DFT results

HSE06 on r2SCAN geometries gives an In atom (bonded to 6 O at 2.03 to 2.30 Å) in amorphous In-Zn-O with In:Zn = 5:1 (defect-free, melt-quenched sample 1) (remark: such values missed their lab check, which had only other elements; a learned potential made the glass) a C_Q(¹¹⁵In) of -276 MHz.
r2SCAN predicts that an In atom (bonded to 4 O; 3.44 Å from the defect) at an O vacancy holding two H (charge +2; as one H on metal and a hydroxyl; the missing O was bonded to 3 Ga; nearest metals Ga at 1.6 Å, Ga at 2.1 Å, Ga at 2.7 Å, Ga at 2.9 Å and In at 3.4 Å) in amorphous phase of InGaZnO4 (3 K/ps quench) (remark: such values missed their lab check, which had only other elements; a learned potential made the glass; includes a lasting rearrangement of the glass) has a C_Q(¹¹⁵In) of -163 MHz and an EFG tensor asymmetry of 0.72.
HSE06 on r2SCAN geometries predicts that an In atom (bonded to 6 O at 2.08 to 2.27 Å) in amorphous InGaZnO_x (In/Ga/Zn molar ratio 1/1/2) (defect-free, melt-quenched sample 1) (remark: such values missed their lab check, which had only other elements; a learned potential made the glass) has a C_Q(¹¹⁵In) of -190 MHz.
HSE06 on r2SCAN geometries predicts that an In atom (bonded to 6 O; 3.98 Å from the defect) at an O vacancy holding one H (charge -1; as H on metal; the missing O was bonded to 4 In; nearest metals In at 2.1 Å, In at 2.3 Å, In at 2.3 Å, In at 2.6 Å and Ga at 3.1 Å) in amorphous In-Ga oxide (In:Ga = 1:1) (remark: such values missed their lab check, which had only other elements; a learned potential made the glass; it may ionize in a larger cell; metals trap two of the electrons, and in HSE06 such forms are almost never as stable as charge +1; the sign means little, as η is near 1) has a C_Q(¹¹⁵In) of -101 MHz.
r2SCAN with semicore states gives an In atom (bonded to 5 O at 2.06 to 2.26 Å) in amorphous InGaZnO_x (In/Ga/Zn molar ratio 1/2/1) (defect-free, melt-quenched sample 2) (remark: such values missed their lab check, which had only other elements; a learned potential made the glass) a C_Q(¹¹⁵In) of -241 MHz.
HSE06 on r2SCAN geometries gives an In atom (bonded to 5 O; to 6 O without the defect; 3.65 Å from the defect) at an O vacancy holding two H (charge 0; as two H on metals; the missing O was bonded to 4 In; nearest metals In at 1.9 Å, In at 2.2 Å, In at 2.4 Å, In at 2.4 Å and Ga at 3.4 Å) in amorphous InGaZnO_x (In/Ga/Zn molar ratio 3/1/2) (remark: such values missed their lab check, which had only other elements; a learned potential made the glass) a C_Q(¹¹⁵In) of 111 MHz.
LAK on r2SCAN geometries gives an In atom (bonded to 5 O at 2.04 to 2.23 Å) in amorphous InGaZnO_x (In/Ga/Zn molar ratio 2/1/1) (defect-free, melt-quenched sample 1) (remark: such values missed their lab check, which had only other elements; a learned potential made the glass) a C_Q(¹¹⁵In) of 169 MHz.
HSE06 on r2SCAN geometries gives an In atom (bonded to 6 O; 2.57 Å from the defect) at interstitial H (charge +1; as a hydroxyl; nearest metals Zn at 2.3 Å, Zn at 2.5 Å, Zn at 2.5 Å, In at 2.6 Å and Ga at 2.7 Å) in amorphous InGaZnO_x (In/Ga/Zn molar ratio 1/1/4) (remark: such values missed their lab check, which had only other elements; a learned potential made the glass) a C_Q(¹¹⁵In) of -203 MHz.
r2SCAN with semicore states predicts that an In atom (bonded to 6 O at 2.07 to 2.58 Å) in amorphous In-Ga-Zn oxide (In:Ga:Zn = 10:1:1) (defect-free, quenched sample 3) (remark: such values missed their lab check, which had only other elements; a learned potential made the glass) has a C_Q(¹¹⁵In) of 205 MHz.
r2SCAN gives an In atom (with a share of the trapped electrons; neighbours O at 2.13, 2.18, 2.18 and 2.45 Å; nearest metal In at 2.80 Å; 5.24 Å from the defect) at interstitial H (charge -1; as a hydroxyl; nearest metals In at 2.6 Å, In at 2.6 Å, Zn at 2.7 Å, In at 2.7 Å and Zn at 2.7 Å) in amorphous In-Zn-O with In:Zn = 1:1 (remark: such values missed their lab check, which had only other elements; a learned potential made the glass; the structure isn't a minimum in HSE06; it may ionize in a larger cell; metals trap two of the electrons, and in HSE06 such forms are almost never as stable as charge +1; includes a lasting rearrangement of the glass) a C_Q(¹¹⁵In) of -239 MHz and an EFG tensor asymmetry of 0.36.
r2SCAN gives an In atom (with a share of the trapped electrons; neighbours O at 2.20, 2.25, 2.26, 2.27 and 2.38 Å; nearest metal Zn at 2.72 Å; 2.13 Å from the defect) at an O vacancy holding one H (charge -1; as H on metal; the missing O was bonded to 1 In and 3 Zn; nearest metals Zn at 1.5 Å, Zn at 2.0 Å, Zn at 2.1 Å, In at 2.1 Å and In at 3.5 Å) in amorphous In-Zn-O with In:Zn = 1:3 (remark: such values missed their lab check, which had only other elements; a learned potential made the glass; it may ionize in a larger cell; metals trap two of the electrons, and in HSE06 such forms are almost never as stable as charge +1; the sign means little, as η is near 1) a C_Q(¹¹⁵In) of 165 MHz and an EFG tensor asymmetry of 0.93.
r2SCAN gives an In atom (bonded to 5 O; to 6 O without the defect; 3.67 Å from the defect) at an O vacancy (charge +2; the missing O was bonded to 1 In and 2 Ga; nearest metals Ga at 2.1 Å, In at 2.4 Å, Ga at 2.6 Å, In at 3.3 Å and In at 3.3 Å) in amorphous In-Ga oxide (In:Ga = 2:1) (remark: such values missed their lab check, which had only other elements; a learned potential made the glass) a C_Q(¹¹⁵In) of 303 MHz and an EFG tensor asymmetry of 0.69.